First-principles data

- InGaZnO4 in the amorphous state, Zn atom (bonded to 4 O; 2.91 Å from the defect) at an O vacancy (charge +2; the missing O was bonded to 1 In, 1 Ga and 1 Zn; nearest metals In at 2.1 Å, Zn at 2.2 Å, Ga at 2.4 Å, Zn at 2.9 Å and Zn at 3.0 Å): HSE06 on r²SCAN geometries (remark: such values missed their lab check; a learned potential made the glass) ⁶⁷Zn NQCC (C_Q) 35.5 MHz